[r2SCAN+rVV10] BaYZn3GaO7 in P63mc: E_form = -2.5 eV atom⁻¹
[r2SCAN] MoTiK2O6 in R3m: E_form = -2.5 eV atom⁻¹
[r2SCAN+rVV10] AgKTe in P4/nmm: E_form = -0.7 eV atom⁻¹
[r2SCAN] KGeF3 in Pnma: E_form = -2.6 eV atom⁻¹
[r2SCAN] Bi2Tl2TeSe3 in R3m: E_form = -0.5 eV atom⁻¹
[PBEsol] Ga5TlHg2Ac2 in P-4m2: E_form = -0.5 eV atom⁻¹
[r2SCAN] HgCaOBr2 in P2_1/c: E_form = -1.6 eV atom⁻¹
[r2SCAN] SnK2As2S6 in P-3: E_form = -0.7 eV atom⁻¹
[r2SCAN] YAgSe2 in P-421m: E_form = -1.4 eV atom⁻¹
[r2SCAN] Th2Y2Yb in R-3m: E_form = 0.0 eV atom⁻¹
[r2SCAN] marcasite RuP2: E_form = -0.7 eV atom⁻¹
[r2SCAN] CuLaO3 in Pnma: E_form = -2.2 eV atom⁻¹